Simulation summary

| Formula | Case | Method | Remark | Transition-state energy relative to the separated reactants [eV] | Transition-state energy relative to the adsorbed state [eV] | Shift of the transition-state energy by the inhibitor, inhibited less uninhibited surface, each at its best site [eV] |
|---|---|---|---|---|---|---|
| clean Ru(0001) surface | reaction Hf(NMe2)4 → C8H23HfN4* + H* (by C-H scission; Hf(NMe2)4 = tetrakis(dimethylamido)hafnium) at a full inhibitor layer of methanesulfonic acid (bound by MeSO3H → CH3SO3* + ½ H2; 5.7 per nm²), simulation cell cross-section 1.57 nm² | r²SCAN+rVV10 | not checked against measurements; an inhibitor lifts off the surface, over an unknown barrier; includes a rearrangement of the surface; the inhibitors move aside, over an unknown barrier | 0.21 | 0.92 | 3.79 |
| SiOCH, modeled as methylated amorphous SiO<sub>2</sub> with 2.8 Si-CH<sub>3</sub> and 1.4 OH per nm² | reaction O-H* + Ru(tmm)(CO)3 → O-Ru(CO)3(tmm·H)* (Ru(tmm)(CO)3 = tricarbonyl(trimethylenemethane)ruthenium) at a full inhibitor layer of butyl(dimethylamino)dimethylsilane (bound by SiMe2(nBu)(NMe2) + H* → SiC6H15* + C2H7N; 0.7 per nm²), simulation cell cross-section 1.45 nm² | rev-vdW-DF2//r²SCAN+rVV10 | not checked against measurements; a higher saddle may lie on the way; an unconfirmed saddle; one patch of a glass that a learned potential made; the slab may have a lower form | 1.02 | 1.55 | 0.55 |